DFT results

With r2SCAN+rVV10, we obtain for the band of the Hf-Cl stretch of Cl bonded to Hf (2 modes per cell) at the reacting site after the step O-HfCl3* + H2Se → O-HfCl2(SeH)* + HCl (earlier: HfCl4 binds at O-H and loses Cl as HCl) on OH-terminated α-cristobalite SiO₂(101) with 4.9 single Si-OH groups per nm² (simulation cell of 1.6 nm²) (remark: the product may have lower forms) a ⟨d⟩ of the stretching bonds of 2.343 angstrom and a bond-parallel Cartesian force constant k_∥ between the two bonded atoms of 13.0 eV/Å². Calculations on the band of the C-H stretch of CH3 bonded to N (the lower in wavenumber of 2 such; one mode per cell) at the reacting site after the step SiMe3(NMe2) → SiMe3* + NMe2* on W(110), with half a layer of O in threefold hollows (2×1) (1.1 nm² cell) with DFT-PBEsol (remark: the product may have lower forms) yield a ⟨d⟩ of the stretching bonds of 1.128 angstrom. With DFT-PBEsol, we obtain for the band of the Mo-O stretch of O bonded to Mo (one mode per cell) at the reacting site after the step Si-H* + MoOCl4 → Si-MoOCl3* + HCl on H–Si(100)(2×1) with one Si–H bond per dimer atom (simulation cell of 1.2 nm²) (remark: the product may have lower forms) a ⟨d⟩ of the stretching bonds of 1.670 angstrom. With DFT-PBEsol, we obtain for the band of the symmetric Ru-Al stretch of Al bonded to three Ru (one mode per cell) at the reacting site after the step AlMe2* → AlMe* + Me* (earlier: AlMe3 monomer dissociates at its bond to Me) on pristine Ru(0001) (simulation cell of 1.0 nm²) (remark: one Me had left the Al atom beforehand, which the equation doesn't show; the product may have lower forms) a ⟨d⟩ of the stretching bonds of 2.467 angstrom. Calculations on the band of the Hf-O stretch of O bonded to three Hf (mixed with the antisymmetric Hf-O stretch of O bonded to three Hf; the lower in wavenumber of 2 such; one mode per cell) at the reacting site after the step O-H* + O-HfCl3* → (O)2HfCl2* + HCl (earlier: HfCl4 binds at O-H and loses Cl as HCl; one surface proton had also moved) on hydroxylated monoclinic HfO2(001), with 7.6 bridging OH per nm² (1.1 nm² cell) with DFT-PBEsol (remark: the product may have lower forms) yield a ⟨d⟩ of the stretching bonds of 2.156 angstrom. With DFT-PBEsol, we obtain for the band of the antisymmetric C-H stretch of CH3 bonded to Pt (6 modes per cell) at the reacting site after the step Pt(MeCp)Me3 → C9H15Pt* + H* (Pt(MeCp)Me3 dissociates at a C-H bond of the ring's methyl) on Ir(111), with a quarter layer of O in fcc hollows (2×2) (simulation cell of 1.0 nm²) (remark: the product may have lower forms) a ⟨d⟩ of the stretching bonds of 1.102 angstrom. Calculations on the band of the antisymmetric Mo-F stretch of F bonded to Al and Mo (mixed with the motion of the slab's own bonds; 2 modes per cell) at the reacting site after the step MoF6 → MoF5* + F* on bare Al(111) (1.1 nm² cell) with DFT-PBEsol (remark: the product may have lower forms) yield a ⟨d⟩ of the stretching bonds of 2.136 angstrom. Calculations on the band of the antisymmetric N-C stretch of CH3 bonded to N (the highest in wavenumber of 3 such; one mode per cell) at the reacting site after the step Hf(NMe2)4 → Hf(NMe2)3* + NMe2* on bare (101̄0) surface of AlN (simulation cell of 0.9 nm²) with HSE06-D3(BJ) (remark: the product may have lower forms) yield a ⟨d⟩ of the stretching bonds of 1.437 angstrom.